Calculations on the reaction SiBr3N(CH3)2* → N(CH3)2* + SiBr3* on Si-terminated C54-TiSi2(111) with optB88-vdW//rev-vdW-DF2 (remark: not checked against measurements) yield a reaction energy for separately adsorbed reactants and products of -0.60 eV. With DFT (r2SCAN), we obtain for non-crystalline NbN (without spin) (remark: not checked against measurements; a learned potential made the glass) a mass density, ρ of 7.47 g/cm³ and a density of states at the Fermi level of 0.36 states/(eV atom). With DFT (LDA), we obtain for Y-V co-doped m-ZrO2 (P21/c), 3.12 cat% Y and 3.12 cat% V (stress-free, one quasi-random Zr30YVO64 cell) (remark: not checked against measurements) a calculated VBM–CBM gap (counting any defect levels) of 1.7 eV. Calculations on the gas-phase dissociative ionization e⁻ + GaCl(OiPr) → GaCl + OiPr⁺ (rearranged) + 2 e⁻ with ωB97M-V//ωB97X-D3(BJ) (remark: not checked against measurements) yield a thermochemical threshold at 0 K of 7.01 eV. Calculations on the reaction C3H9Si* + H2O → C3H10OSi + H* at a full inhibitor layer of chlorotrimethylsilane (bound by SiMe3Cl → SiC3H9* + Cl*; 2.0 per nm²) on bare W(110) (1.48 nm² cell) with rev-vdW-DF2//r2SCAN+rVV10 (remark: r2SCAN+rVV10 missed its lab check on layers' densities and losses) yield an energy of the adsorbed products relative to the separated reactants of -1.31 eV, a ΔE, separated reactants → separated products of -0.26 eV and a product desorption energy of 1.05 eV. With hybrid DFT (HSE06), we obtain for a vacancy of In next to a vacancy of P in zinc-blende InP [F-43m] (charge +1, spin 1/2, about Cs symmetry, nucleus: In with 4 P at 2.52 to 2.62 Å, 6.36 Å from the atom with the most spin, mean of 2 alike) (remark: the isotropic part lacks core polarization) an A(¹¹⁵In) principal value (smallest in magnitude) of 30.9 MHz, an intermediate-magnitude principal value of the ¹¹⁵In hyperfine tensor of 31.3 MHz and a ¹¹⁵In HFC tensor principal value of greatest magnitude of 43.0 MHz. Calculations on the etch step (*O)3TiF + HF(g) + H2O(g) → (*O)2TiF2···*OH + H2O(g) (HF adding across the Ti-O back bond, with H2O as the proton's relay; Ti in place of the reacting Si atom) on OH-terminated SiO2(101) (α-cristobalite, single silanols, 4.9 OH nm⁻²) (1.63 nm² cell) with rev-vdW-DF2//r2SCAN+rVV10 (remark: not checked against measurements) yield an E(separated products) − E(separated reactants) of -0.55 eV, a reaction energy from separated reactants to separated products at the most favorable site found of -0.86 eV and an E(adsorbed products) − E(separated reactants) of -1.35 eV. With ωB97X-D3(BJ), we obtain for gaseous PtBr⁺ (triplet, cation of: platinum monobromide) a Hirshfeld partial charge on platinum of 0.73 e, a Hirshfeld partial charge on bromine of 0.27 e, a Hirshfeld spin density on Pt of 1.32 and a Hirshfeld spin density on Br of 0.68. Calculations on h-BN-like GaN with 16.7% Lu substitution on the cation sublattice, layers constrained to be planar (stress-free, one quasi-random Ga40Lu8N48 cell) with r2SCAN+rVV10 yield an effective coordination number of gallium of 3.6, an average bond length lav of Ga of 1.966 Å, an effective coordination number of lutetium of 4.7, an average bond length lav of Lu of 2.192 Å, an effective coordination number of nitrogen of 3.6 and an average bond length lav of N of 1.993 Å. With DD-RSH-CAM, we obtain for Rh on Ti's site in tetragonal BaTiO3 [P4mm] (remark: the perfect host is probably unstable at 0 K) a zero-phonon line for hole capture in charge state -2 of 2.95 eV, a lattice relaxation energy for hole capture by the -2 charge state of 1.27 eV, a ⟨ħω⟩ (h⁺ capture, initial q = -2) of 72 meV, a lower limit on the Huang–Rhys factor for hole capture by a center of charge -2 of 17.7, a classical energy barrier for hole capture by multiphonon emission at charge -2 of 0.56 eV and an Eem (radiative h⁺ capture, initial charge -2) of 1.68 eV. With r2SCAN+rVV10 with HSE06 band edges, we obtain for the titanium interstitial in zincblende indium antimonide (remark: a lower state may be missing; a charge may not be stable; a further charge may be stable; this method missed its lab check) a highest thermodynamically stable charge state of 3 e. With r2SCAN-D4//ωB97X-D3(BJ), we obtain for the dissociative attachment process e + MoSF3 → F⁻ + MoSF2 in the gas phase (remark: not checked against measurements) a thermochemical threshold at 0 K of 1.55 eV.